ordered W₀.₅Mo₀.₅Te₂ in P-6m2, #187 / rev-vdW-DF2 / conduction-band effective mass: 0.46 mₑ
gallium vanadate (GaVO₄) in Cmmm, #65, pressurized to 15 GPa / PBE / conduction-band effective mass: 0.74 mₑ
delafossite copper gallium oxide / SCAN / conduction-band effective mass: 0.48 mₑ
M'-type yttrium tantalate, (001) biaxial strain, ε = -3.6% / PBEsol (remark: doubtful) / conduction-band effective mass: 1.91 mₑ
tetragonal barium peroxide in I4/mmm, #139, uniaxial strain ε = -1.5% along [110] / r2SCAN / conduction-band effective mass: 0.57 mₑ
Pb₂TiMnO₆ in Fm-3m, #225 / LDA (remark: not the ground state; doubtful) / conduction-band effective mass: 0.66 mₑ
ordered Cd₀.₂₅Hg₀.₂₅Zn₀.₅S in P3m1, #156, P3m1 ordering, 30% unlike pairs / r2SCAN / conduction-band effective mass: 0.15 mₑ
cubic cesium tin bromide in Pm-3m, #221 / TASK / conduction-band effective mass: 0.17 mₑ
ordered Mg₀.₅Zn₀.₅TiO₃ in C2/c, #15 / PBEsol (remark: doubtful) / conduction-band effective mass: 2.54 mₑ
ordered Sn₀.₅Ge₀.₅Se₀.₂₅S₀.₅Te₀.₂₅ in Pm, #6, uniaxial strain ε = -1.6% along [001] / LDA / conduction-band effective mass: 0.44 mₑ
ordered MgSn₀.₅Si₀.₅N₂ in I-4, #82, uniaxial strain ε = +0.8% along [001] / LDA / conduction-band effective mass: 0.25 mₑ
Na₂SnSe₃ in P-1, #2 / PBEsol / conduction-band effective mass: 0.21 mₑ
ordered Sn₁.₅Ge₀.₅SiN₄ in Pm, #6, (100) biaxial strain, ε = +0.5% / PBE / conduction-band effective mass: 0.22 mₑ
RbTlO in P4/nmm, #129 / revPBE+D3(BJ) (remark: doubtful: it relaxed to a cell whose proportions differ from the given one's by over 8%) / conduction-band effective mass: 0.87 mₑ
Ruddlesden-Popper Sr2ZrO4 in I4/mmm / PBEsol (remark: doubtful) / conduction-band effective mass: 0.51 mₑ
Na₂CoSnO₄ in C2/m, #12, (001) biaxial strain, ε = +2% / PBE (remark: doubtful: the gap is so narrow that the bands may be inverted) / conduction-band effective mass: 0.68 mₑ